Calculated properties

At the DFT (PBEsol) level, Zn2TiSnO6 in R3, #146 shows a ⟨ε_∞⟩ of 5.440, a n_∞ (orientational average) of 2.332 and a linear birefringence (e-ray index minus o-ray index) of -0.190.
At the mBJ level, Ag4PbSiS6 in Cm shows a directionally averaged hole effective mass (harmonic mean) of 1.373 m_0.
At the DFT (r2SCAN) level, Ca2La4Sn2ON in I4/mmm, #139 shows a min. optical phonon freq. at Γ (imag. as negative) of 53.11 cm^-1.
At the MACE-MPA-0 (machine-learned potential) level, TaIrCo in P63/mmc, #194 shows a C44 of 113.0 GPa, a Voigt-Reuss-Hill Poisson ratio ν_VRH of 0.317, a polycrystalline longitudinal sound velocity of 5.401 km s⁻¹, a transverse wave speed c_T in a polycrystalline solid of 2.795 km s⁻¹ and an elastic Debye temperature θ_D of 386.1 K.
According to HSEsol, chromium monosulfide (CrS) in P63/mmc, #194 (remark: not the ground state) has a magnetization M of 2.00 μB/atom.
At the SCAN+rVV10 level, SrCaS2 in R-3m, #166 ((10-10) in-plane biaxial strain of +3%) shows a calculated minimum direct band gap of 3.388 eV.
According to vdW-DF-cx, In4NSbAs2 in Pm has a DOS within ~0.4 eV of E_F of 0.140 states/eV per atom and an enthalpy of mixing ΔH_mix from the Pmm2 end members In4NAs3 and In4NSb3 of 17.64 meV atom⁻¹.
According to DFT (PBEsol), Sc2ZrTiAu8 in I4/mmm, #139 has a V/N of 17.6 Å³/atom.
According to TASK, GaAl5N6 in P3m1, #156 has a calculated minimum direct band gap of 4.634 eV.
According to r2SCAN+rVV10+SOC, Ba3Ca2SnS6 in C2, #5 has a V/N of 28.2 Å³/atom.
At the r2SCAN+rVV10 level, SbSeCl in C2/m (+3% biaxial strain in the (100) plane) shows a calculated minimum direct band gap of 1.506 eV.
At the DD-r2SCANH level, CsKIn2O2 in Cm shows a calculated minimum direct band gap of 2.591 eV.
According to DFT (r2SCAN), ScGa3N3As in P3m1, #156 (remark: without LO-TO splitting) has a maximum zone-center phonon frequency (no LO-TO splitting) of 634 cm^-1.
According to DFT (r2SCAN), ScV2Al4 in I4/mmm, #139 has a DOS within ~0.2 eV of E_F of 0.465 states/eV per atom.
According to WC, AgPd in I41/amd has a V/N of 15.7 Å³/atom.
At the DFT (PBEsol) level, HfIn2Zn in I-4m2 shows an elastic Debye temperature θ_D of 261.1 K.
At the DFT (PBEsol) level, HfZrZnAg in P4mm, #99 shows a direction-averaged ρλ of 17.30 10⁻¹⁶ Ω m², a resistivity–mean free path product in the basal plane of 15.21 10⁻¹⁶ Ω m², a ρ_0λ along c of 23.89 10⁻¹⁶ Ω m², a Voigt-Reuss-Hill Poisson ratio ν_VRH of 0.364, a polycrystalline longitudinal sound velocity of 4.103 km s⁻¹ and a transverse wave speed c_T in a polycrystalline solid of 1.898 km s⁻¹.
According to PET-MAD-S 1.6 (machine-learned potential), RbNS3 in R3m has a V/N of 26.5 Å³/atom.
At the DFT (r2SCAN) level, RbTlBa2Cl6 in R3, #146 shows an electron effective mass of 1.19 m_0.
According to DFT (PBEsol), FeGe2 in I4/mcm (at 6 GPa) (remark: without LO-TO splitting) has a maximum zone-center phonon frequency (no LO-TO splitting) of 334 cm^-1.
At the SOGGA level, Cu2HgSiSTe2Se in Cm, #8 shows a min. optical phonon freq. at Γ (imag. as negative) of 20.47 cm^-1.
At the AM05 level, HfCuSn in P4/nmm, #129 shows a V/N of 18.2 Å³/atom.
According to PBEsol+D3(BJ), RbTlCuAuI4 in C2 (+0.5% uniaxial strain along [100]) has a calculated band-gap energy of 2.46 eV.
According to MACE-MPA-0 (machine-learned potential), SrAgZn2In in Imm2, #44 has a min. optical phonon freq. at Γ (imag. as negative) of 62.76 cm^-1.
According to DFT (PBEsol), Hf3ZrO8 in P-43m, #215 has a min. optical phonon freq. at Γ (imag. as negative) of -118.2 cm^-1, a ⟨ε_∞⟩ of 5.351, a n_∞ (orientational average) of 2.313 and a linear birefringence (e-ray index minus o-ray index) of 0.000.
According to DFT (PBEsol), Zr4TiGa in P4/mmm, #123 has a DOS within ~0.4 eV of E_F of 1.185 states/eV per atom.
According to hybrid DFT (HSE06), Ga4NP3 in P-4m2, #115 has a calculated band-gap energy of 1.37 eV.
At the DFT (r2SCAN) level, rock-salt hafnium mononitride in Fm-3m, #225 (+1.6% uniaxial deformation along [111], cell otherwise fixed) shows a ρ_0λ along c of 6.469 10⁻¹⁶ Ω m², a ΔE vs. the undeformed cell of 4.013 meV atom⁻¹ and a uniaxial stress (tension positive) of 6.822 GPa.
According to DD-PBE0, MgSc2O4 in Cmce, #64 has a calculated band-gap energy of 6.00 eV.
According to DFT (PBEsol), GaAl3As3Bi in R3m, #160 has a C33 of 119.4 GPa, a C44 of 30.20 GPa, a Voigt-Reuss-Hill Poisson ratio ν_VRH of 0.268, a polycrystalline longitudinal sound velocity of 4.695 km s⁻¹, a transverse wave speed c_T in a polycrystalline solid of 2.642 km s⁻¹ and an elastic Debye temperature θ_D of 299.9 K.
At the HISS level, HfIn2Ga in I-4m2, #119 (in the unit cell of HfIn2Al) shows a DOS within ~0.2 eV of E_F of 0.252 states/eV per atom and an average Fermi velocity of 9.032 10⁵ m/s.
According to BEEF-vdW, Al2TaC3 in P-3m1, #164 (remark: without LO-TO splitting) has a maximum zone-center phonon frequency (no LO-TO splitting) of 658 cm^-1.